DFT results

Within r²SCAN+rVV10, Sb(BO<sub>3</sub>)(TeO<sub>3</sub>) (space group P31c) is found to have a G of 48 GPa and a Young's modulus (Y) of 117 GPa. LiTiNbO5 (space group I4/m) (no spin) was studied in DFT-r2SCAN, where its formation energy per atom equals -2.90 eV per atom.